Calculated properties

r2SCAN gives a (1 1 2) slab of tetragonal Zr₂Ni₂InSb (zirconium nickel indium antimonide) (I-42d) (2 Zr termination above 2 Ni and, on the other side, InSb termination above 2 Ni) a surface energy averaged over both terminations of 1.79 J m⁻² and a directionally averaged mean tensile surface stress f of 1.1 N/m.
r2SCAN predicts that a (0 0 1) slab of tetragonal CaRh₂P₂ (calcium rhodium phosphide) (I4/mmm) (Ca termination above P and, on the other side, P termination above 2 Rh) has a surface energy averaged over both terminations of 0.99 J m⁻² and a directionally averaged mean tensile surface stress f of 1.8 N/m.
r2SCAN gives the (101) surface of SrPdSi3 (I4mm) (ending in Si over Pd and, on the other side, ending in Sr over Si) a surface energy averaged over both terminations of 1.10 J m⁻² and a directionally averaged mean tensile surface stress f of 1.4 N/m.
r2SCAN gives a (01-11) slab of trigonal LiVS₂ (lithium vanadium sulfide) (P-3m1) (S termination above Li and V and, on the other side, S termination above V) a surface energy averaged over both terminations of 0.90 J m⁻² and a directionally averaged mean tensile surface stress f of 0.5 N/m.
r2SCAN gives a (1 0 1) slab of tetragonal Mg₄NiPt₃ intermetallic (I4/mmm) (Ni termination above Mg and, on the other side, Mg termination above Pt, Mg, Pt, Mg and Pt) a surface energy averaged over both terminations of 1.52 J m⁻² and a directionally averaged mean tensile surface stress f of 1.3 N/m.
r2SCAN predicts that a (1 1 0) slab of tetragonal AgCd₂AlO₄ (silver cadmium aluminum oxide) (I-42m) (O termination above 2 Cd and, on the other side, AgAlO₂ termination above O) has a surface energy averaged over both terminations of 1.17 J m⁻² and a directionally averaged mean tensile surface stress f of -0.1 N/m.
r2SCAN gives a (11-21) slab of hexagonal TaMnSi (tantalum manganese silicide) (P-62m) (2 Si termination above 2 Ta and, on the other side, MnSi termination above Ta) a surface energy averaged over both terminations of 2.31 J m⁻² and a directionally averaged mean tensile surface stress f of 1.7 N/m.
r²SCAN+rVV10 gives the (100) surface of Mg4Te3S (Pmn21) (ending in Mg2TeS over Mg and, on the other side, ending in Mg over 2 Te) a surface energy averaged over both terminations of 0.49 J m⁻² and a directionally averaged mean tensile surface stress f of 0.2 N/m.